Computed values

Crystal	Symmetry	System	Theory	Calculated smallest direct gap [eV]
YScGa2O6	P-3m1	+3% biaxial strain in the (10-10) plane	DFT-PBEsol	2.659